r2SCAN+rVV10 predicts that a single Co adatom on Mo(110) with 0.25 ML Ga substituted into the top layer (remark: not checked against measurements; the added element's arrangement is assumed) has a lowest hopping diffusion barrier of 0.602 eV and an exchange-mechanism migration barrier of the adatom at the surface of 0.830 eV.